* Rh6NbSc in Fm-3m: r2SCAN states at the Fermi level 0.60 per eV per atom
* CaRhIr2Al4 in R-3m: r2SCAN states at the Fermi level 0.13 per eV per atom